Computed values

[DFT (PBEsol)] CoCu2(1 1 1) surface [Fm-3m, cubic], 6.3 Å film: surface energy = 1.04 J/m2